According to HSE06 with spin-orbit coupling, the strontium phosphide SrP$_2$ in P2$_1$/m has a spin–orbit lowering of the HSE06 gap E$_g$ of 0.00 eV.